First-principles data

Task: estimate the vdW-DF2 result for Na$_2$CdSbH in P4/mmm, tetragonal.
Answer: minimum optical phonon frequency ω$_{min}$ at the Γ point (imaginary modes negative) -170.8 cm⁻¹

Q: What does DFT (PBEsol) give for ordered HfSi$_{0.5}$Ge$_{0.5}$O$_4$ in C222, orthorhombic?
A: The minimum optical phonon frequency ω$_{min}$ at the Γ point (imaginary modes negative) is 98.01 cm⁻¹, the relative permittivity ε$_r$ (electronic contribution, averaged over directions) is 4.099 and the orientationally averaged refractive index in the long-wavelength limit is 2.025.

Q: What does DFT-LDA give for 2H-WSe2 in P63/mmc (+4.5% shear strain between [1-100] and [11-20])?
A: The minimum optical phonon frequency ω$_{min}$ at the Γ point (imaginary modes negative) is 24.61 cm⁻¹.

Task: estimate the rVV10 result for Zr3SSe5 in P3m1 (at 2 GPa).
Answer: minimum optical phonon frequency ω$_{min}$ at the Γ point (imaginary modes negative) 27.71 cm⁻¹